Within ωB97X-D3(BJ), the reactant complex of the gas-phase reaction Mo(MeCp)(CO)(NO) + SiH(OSiH3)3 → MoH(Si(OSiH3)3)(MeCp)(CO)(NO) (singlet; second reactant: a molecular model of a hydride; surface modeled: silica) is found to have a H-Si distance (bond that the reaction breaks) of 1.47 Å, a H-Si Mayer bond order (bond that the reaction breaks) of 0.96, a Mo-H distance (bond that the reaction forms) of 3.70 Å, a Mo-H Mayer bond order (bond that the reaction forms) of 0.00, a Mo-Si distance (bond that the reaction forms) of 4.23 Å and a Mo-Si Mayer bond order (bond that the reaction forms) of 0.00.